Calculated properties

1. Zn8TeSe2S5 (space group I-4), start: r²SCAN: G0W0@r2SCAN minimum direct G0W0 band gap (r2SCAN starting point) 3.05 eV, minimum direct gap minus fundamental gap from G0W0 on top of r2SCAN 0.00 eV